Simulation summary

At the mBEEF level, Si7C (Pmm2) (-1.2% uniaxial strain along [010]) shows a volume of 17.0 Å³/atom.

According to TASK, Ga3PAs2 (I-4m2) (-1.2% biaxial strain in the (001) plane) has a computed minimum direct band gap of 2.164 eV.

According to PET-MAD-S 1.6 (machine-learned potential), In2Ga2Al3As7 (R3m) has a softest optical mode frequency at q = 0 (negative if unstable) of 29.84 1/cm.

According to DFT (PBEsol), MgAg2Al2 (C2/m) (+3.6% biaxial strain in the (001) plane) has a softest optical mode frequency at q = 0 (negative if unstable) of 67.92 1/cm.

At the WC level, K2PbSeSO8 (R3m) (remark: doubtful: it includes the strain energy of another functional's geometry) shows a mixing enthalpy with respect to R-3m K2PbS2O8 and R-3m K2PbSe2O8 of 3.773 meV per atom.

According to DFT (r2SCAN), MgAl2SeS2Te (P1) (remark: without LO-TO splitting) has a highest optical phonon frequency at Γ of 429 1/cm.

According to DFT (r2SCAN), CoAlO3 (R-3) has a ΔHf of -2.28 eV atom⁻¹.

According to DFT (r2SCAN), MgLaSn2 (P4/mmm) has a N(E) within ~0.2 eV of EF of 0.536 states/eV per atom.

At the WC level, Ga3AlP2As2 (Fmm2) shows a ΔHf of -0.38 eV atom⁻¹.

At the DFT (r2SCAN) level, MgZnO2 (P6_3mc) (at 6 GPa) shows a volume of 11.4 Å³/atom.

At the DFT (LDA) level, GeSi6C (P3m1) (+1.5% biaxial strain in the (0001) plane) (remark: without LO-TO splitting) shows a highest optical phonon frequency at Γ of 642 1/cm.

According to vdW-DF3-opt2, TaWMoRh (P4mm) has a volume of 15.8 Å³/atom.

According to BEEF-vdW, Mg4NiZn3 (P4/mmm) has a N(E) within ~0.2 eV of EF of 0.367 states/eV per atom.

According to hybrid DFT (HSE06), Nb2NiSi2 (P4/mbm) has a computed energy band gap of 0.00 eV.

At the BEEF-vdW level, Pb5S3Se2 (R-3m) (-3% uniaxial strain along [0001]) shows a volume of 28.7 Å³/atom.

At the DFT (r2SCAN) level, AgCuAl6 (Cmmm) shows a cell length a of 5.643 angstrom, a cell length b of 15.64 angstrom, a lattice parameter c of 2.799 angstrom, a density of 4.481 g/cc and a mean distance to the closest neighbouring atom of 2.717 angstrom.

According to DFT (r2SCAN), Mg2Cd3O5 (Imm2) has a highest phonon frequency at q = 0 for the cell used in the calculation of 575.9 1/cm.

At the DFT (r2SCAN) level, HfZrCS (P63mc) shows a N(E) within ~0.2 eV of EF of 0.197 states/eV per atom.

According to r²SCANh, KPbSb (P6_3mc) has a computed energy band gap of 0.76 eV.

At the DFT (PBEsol) level, Cu3SbTe3S (R3m) shows a N(E) within ~0.4 eV of EF of 0.503 states/eV per atom, a Voigt–Reuss–Hill shear modulus of 13.63 GPa, a VRH Young's modulus of 38.07 GPa, a highest phonon frequency at q = 0 for the cell used in the calculation of 298.4 1/cm, a mixing enthalpy with respect to P-43m Cu3SbS4 and P-43m Cu3SbTe4 of 24.76 meV per atom and a Poisson's ratio (Hill) of 0.397.

According to HISS+SOC, La3Bi6SbAs2 (C2/m) (+0.5% biaxial strain in the (010) plane) has a N(E) within ~0.4 eV of EF of 0.504 states/eV per atom.

According to Stillinger-Weber (force field), Cd3Zn2SeTe4 (I-4m2) has a softest optical mode frequency at q = 0 (negative if unstable) of 44.62 1/cm.

According to HSE03, RuNi2Cu (P-6m2) (+1% biaxial strain in the (11-20) plane) has a N(E) within ~0.2 eV of EF of 0.690 states/eV per atom, an average Fermi velocity of 4.840 10⁵ m/s, an E(ε) − E(0) of 2.549 meV per atom and an average in-plane normal stress (+ tensile, − compressive) of 3.420 GPa.

According to DFT (PBEsol), LuGeTe (P4/nmm) (remark: without LO-TO splitting) has a highest optical phonon frequency at Γ of 154 1/cm.